Simulation summary

Compound  Space group  Case  Theory  Remark  Anisotropic hyperfine constant b of ⁹³Nb (A∥ = a + 2b) [MHz]
monoclinic HfO2  P21/c  Nb on Hf's site next to Sr on Hf's site, charge -2, spin 1/2, about C1 symmetry, nucleus: Nb with 7 O at 1.93 to 2.32 Å, part of the defect and with the most spin  PBEsol on HSE06 geometries  transition-metal guests' couplings missed their lab check; the orbital term is left out, and may be large  -90.2